V_As defect in the vicinity of the interface between Al2O3 and the Ga-terminated (001) surface of GaAs, 4.7 Å into the GaAs from interface 1, the upper cation-terminated (001) face of GaAs against Al2O3, site bonded to 4 Ga by DFT-r2SCAN (remark: one site in one model; a nearby site is lower; a lower state of another sort isn't counted; the same calculation in HSE06 missed its lab check) -> Hubbard U of the defect level, U_eff, with q = +2 as the middle charge state -0.28 eV